First-principles data

1. hydroxylated (101) face of α-cristobalite SiO2 with 4.9 OH nm⁻² present as single silanols, band of the O-H stretch of weakly hydrogen-bonded OH bonded to Si (one mode per cell) at the reacting site before the step O-MoOCl3* + H2S → O-MoOCl2(SH)* + HCl (earlier: MoOCl4 binds at O-H and loses Cl as HCl), 1.6 nm² supercell: r2SCAN+rVV10 (remark: not checked against measurements) infrared intensity (per cell, field normal to the surface) 42 km/mol